{"compound": "ZrTiSnS6 (zirconium titanium tin sulfide)", "space_group": "P3m1", "method": "r2SCAN+rVV10", "harmonic average of the effective mass of holes over crystal directions [m₀]": 0.909}
{"compound": "Cs4BeP2", "space_group": "R-3m", "method": "r²SCAN", "harmonic average of the effective mass of holes over crystal directions [m₀]": 1.305}
{"compound": "CaSr2SbCl3", "space_group": "P4/mmm", "method": "rMGGAC", "remark": "doubtful: the run may have ended in a false, metastable or unconverged electronic or spin state", "harmonic average of the effective mass of holes over crystal directions [m₀]": 0.432}
{"compound": "barium zirconium sulfide", "space_group": "R-3c", "method": "PBEsol", "harmonic average of the effective mass of holes over crystal directions [m₀]": 0.305}
{"compound": "CaSnWO6", "space_group": "P312", "method": "LDA", "remark": "doubtful", "harmonic average of the effective mass of holes over crystal directions [m₀]": 3.229}
{"compound": "InScSSe", "space_group": "R3m", "method": "r²SCAN", "harmonic average of the effective mass of holes over crystal directions [m₀]": 0.312}
{"compound": "BaHfN2 (barium hafnium nitride)", "space_group": "I-42d", "method": "r2SCAN+D3(BJ)", "harmonic average of the effective mass of holes over crystal directions [m₀]": 0.814}
{"compound": "Sn3SbO4F3", "space_group": "R3", "method": "EV93", "harmonic average of the effective mass of holes over crystal directions [m₀]": 2.250}